We ran r2SCAN on ZrAlSi (Cmcm, orthorhombic) and found that its ΔE_f is -0.42 eV atom⁻¹.